Calculated properties

## TiCuRu2 [R3m, No. 160]
PBE results
density of states within about 0.2 eV of the Fermi energy: 1.282 states/eV per atom

## LuRu3C [Pm-3m, No. 221], -1.2% biaxial strain in the (110) plane
r2SCAN results
density of states within about 0.2 eV of the Fermi energy: 0.553 states/eV per atom
elastic strain energy: 6.103 meV atom⁻¹
direction-averaged in-plane stress σ_ip (positive for tension): -5.967 GPa